Formula & Symmetry & Theory & Mean E$_{vac}$ for a set of vacancies [eV] \\
\hline
TiV2Tc2Co & Cmmm & r²SCAN & 2.76 \\
AlPtNi$_{4}$Co$_{4}$ & Cmmm, No. 65 & r²SCAN & 1.57 \\
Ni$_{2}$V$_{3}$Si & Fd-3m, No. 227 & r²SCAN & 2.25 \\
IrV$_{4}$ & I4/m, No. 87 & r²SCAN & 3.08 \\
TiLuSi & P4/nmm, No. 129 & GGA-PBEsol & 2.64 \\
Mo$_{2}$HfY$_{2}$Ge$_{4}$ & P2$_{1}$/c, No. 14 & r²SCAN & 2.24 \\
ordered ZrGe$_{0.125}$Si$_{0.875}$ & P2$_{1}$/m, No. 11 & r²SCAN & 2.28 \\
MgZn2-type Fe$_{2}$Sc & - & r²SCAN & 2.41 \\
VNi & P4/mmm & r²SCAN & 2.32 \\
Al$_{3}$MnZrSc & P-3m1, No. 164 & r²SCAN & 2.15 \\
tau-AlMn & - & r²SCAN & 1.84 \\
Zr3Ti2Si3 & Pnma & r²SCAN & 2.10 \\
OsAl & Pm-3m & r²SCAN & 1.90 \\
ScYGe$_{2}$ & Amm2, No. 38 & r²SCAN+rVV10 & 1.82 \\
ordered Hf$_{0.4}$Zr$_{0.6}$Ge & R-3m, No. 166 & r²SCAN & 2.83 \\
Ta3Ru8Al5 & P4/mmm & r²SCAN & 2.87 \\
CrB-type YGe & Cmcm, No. 63 & r²SCAN & 1.88 \\
ZrSc$_{2}$Ge$_{3}$ & Cmcm, No. 63 & r²SCAN & 1.89 \\
Al$_{8}$Lu$_{3}$Tm & Pmmm, No. 47 & r²SCAN & 1.66 \\
Ni$_{6}$Nd$_{3}$Si$_{2}$ & Im-3m, No. 229 & r²SCAN & 1.33 \\
Ni$_{2}$La & P6/mmm, No. 191 & r²SCAN & 1.76 \\
Al$_{8}$TaTi$_{3}$ & Imm2, No. 44 & r²SCAN & 1.28 \\
RuFeMnNb$_{2}$Si & P2$_{1}$/m, No. 11 & r²SCAN & 2.51 \\
TaRu4Al3 & Im-3m & r²SCAN & 2.69 \\
BeCu$_{6}$Er$_{6}$Si$_{5}$ & P31m, No. 157 & r²SCAN & 2.06 \\
ThCu & Cmcm & r²SCAN & 1.78 \\
AlZn$_{2}$CuZrHf & Cm, No. 8 & r²SCAN & 1.88 \\
RhRe & Pmma, No. 51 & GGA-PBEsol & 2.91 \\
L12 Rh$_{3}$Hf & - & r²SCAN & 2.54 \\
Au$_{2}$Ca$_{3}$Ba$_{3}$Si & P-62m, No. 189 & r²SCAN & 0.51 \\
ZnBaSi & P6$_{3}$/mmc, No. 194 & r²SCAN & 1.71 \\
Nb$_{4}$HfSi$_{2}$Sb & C2/m, No. 12 & r²SCAN & 1.81 \\